Computed values

Crystal, Symmetry, Case, Theory, Remark, Result
Al3In3P2Sb4, "P1, #1", "neutral phosphorus-on-aluminum antisite (site 1 of 3), supercell size: 24 atoms", r²SCAN, -, mean radial shift ⟨Δr⟩ of the defect's first neighbours (negative if inward) 0.026 Å; maximum atomic displacement in the host lattice 0.243 Å
Ca2CrTaO6, C2/m, "Pb substituting for Cr, 1 in 4", r²SCAN, not the ground state, unit cell dimension a 9.616 Å; b-axis lattice constant 5.553 Å; c lattice constant 5.544 Å; average distance from the dopant site to its 6 nearest neighbors 2.216 Å; ΔV/V (per-atom volumes) 4.414 %